Computed values

| crystal | symmetry | system | method | static dielectric constant ε_0 | observed |
|---|---|---|---|---|---|
| cesium dichlorobromide | R3̄m, rhombohedral | - | r2SCAN meta-GGA | 7.4 | - |
| ordered BeS₀.₅Se₀.₅ | I4̄2d, tetragonal | P = 12 GPa | r2SCAN meta-GGA | 6.9 | - |
| CdZn3S4 | R3m | at 6 GPa | DFT (PBEsol) | 8.6 | - |
| LiLa₂CuO₂S₂ | P4̄m2, tetragonal | (100) in-plane biaxial strain of +1.6%, no out-of-plane cell relaxation | r2SCAN+D4 | 20.4 | - |
| BiSbIn₂S₆ | Pm, monoclinic | - | DFT (PBEsol) | 39.5 | - |
| Cs₂KAlCl₆ | Fm3̄m, cubic | - | r2SCAN+D3(BJ) | 6.4 | - |
| Rb₃WO₃F₃ | R3, rhombohedral | +3% shear deformation between [11̄00] and [112̄0] | DFT (PBEsol) | 8.0 | - |
| ringwoodite (magnesium orthosilicate) | - | (110) in-plane biaxial strain of +2% | r2SCAN+D4 | 8.0 | unstrained Mg2SiO4 (forsterite, Pnma): static permittivity = 6.2 (at 1 MHz) |